| crystal | symmetry | system | method | calculated band gap [eV] | measured |
|---|---|---|---|---|---|
| Eu2O2Se | P-3m1, No. 164 | - | DFT-r2SCAN | 0.0 | - |
| W2VMoC4 | R3m, No. 160 | cell parameters taken from Ti2VMoC4 | DFT (LDA) | 0.0 | - |
| HgTe | F-43m, No. 216 | -1% strain applied along the [110] axis | DFT-PBEsol | 0.0 | unstrained HgTe (F-43m): band gap 0.0 eV (300 K) |
| CsBiS2 | R3m, No. 160 | - | DFT-HSE06 | 1.8 | CsBiS2 (γ): band gap 1.1 eV |
| Al7P2As3Sb2 | R3m, No. 160 | - | r²SCAN0 | 1.8 | - |
| SnB2TiS6 | R-3, No. 148 | - | TM | 0.2 | - |
| LaZr3 | P-6m2, No. 187 | - | DFT-HSE06 | 0.0 | - |
| KLiCu2Br4 | I222, No. 23 | - | HSEsol | 3.3 | - |
| K3Na6As2P | Immm, No. 71 | biaxially strained by +3% in the (010) plane, cell otherwise fixed | DFT-HSE06 | 1.0 | - |
| In3AlAs4 | Pmm2, No. 25 | - | evGW@r²SCAN | 0.8 | - |
| MoPtAl2 | P4/mmm, No. 123 | - | HSEsol+SOC | 0.0 | - |
| W2C | R-3m, No. 166 | - | DFT (LDA) | 0.0 | W2C (hexagonal): band gap 0 eV (a metal, no gap) |